Calculated properties

Q: What does G0W0@r2SCAN give for GaSe (C2/m, No. 12) (start: r²SCAN)?
A: The least direct gap by G0W0 from r2SCAN is 2.53 eV and the excess of the least direct gap over the band gap by G0W0 from r2SCAN is 0.00 eV.
When GaSe (phase not stated) is measured, the smallest direct gap is 2.13 eV (single crystal, 10 K, direct, at zone centre, n=1 exciton energy plus binding energy, excitonic reflection spectrum).

Task: estimate the G0W0@r2SCAN result for HgAlPSe (Pca21) (start: r²SCAN).
Answer: least direct gap by G0W0 from r2SCAN 2.30 eV and excess of the least direct gap over the band gap by G0W0 from r2SCAN 0.00 eV